Crystal & Symmetry & System & experimental value & Functional & Formation energy per atom [eV per atom] \\
\hline
Sn$_{3}$VO$_{5}$ & P1 & - & - & r2SCAN+U+rVV10 & -1.69 \\
zinc-blende CaSe & - & non-spin-polarized & CaSe (Fm-3m): formation enthalpy -368.2 kJ/mol (single crystal, 298 K) & r2SCAN+rVV10 & -1.99 \\
Bi$_{4}$Se$_{5}$ & P-3m1 & - & - & r2SCAN+rVV10 & -0.40 \\
FeO & C2/c & - & FeO (Fm-3m): formation enthalpy -271.9 kJ/mol (298 K) & HSE06 hybrid DFT & -1.53 \\
Y$_{3}$Fe$_{4}$Rh$_{2}$Si$_{6}$ & I4/mmm & - & - & r2SCAN meta-GGA & -0.77 \\
ZnFeO2 & Pca21 & - & - & r2SCAN+U & -1.53 \\
Sc$_{2}$Ir$_{5}$GaB$_{2}$ & P4/mbm & - & - & r2SCAN meta-GGA & -0.91 \\
InGe$_{3}$N$_{5}$ & P-6m2 & - & - & r2SCAN meta-GGA & 0.13 \\